Computed values

According to r2SCAN on HSE06 geometries, the vacancy-Si pair (Va_N–Si_B) in cubic boron nitride (charge -1, spin 1/2, about C1 symmetry, nucleus: B with 3 N at 1.54 to 1.62 Å and 1 Si at 2.00 Å, 2.72 Å from the atom with the most spin) has a CQ(¹¹B) of -2.30 MHz and a site spin magnetisation (Voronoi-cell integration) of 0.059 electrons.